Simulation summary

With DFT (PBEsol), we obtain for hexagonal AlGaY(11-20) surface in P6<sub>3</sub>/mmc, #194 a surface energy σ of 1.4 J/m2.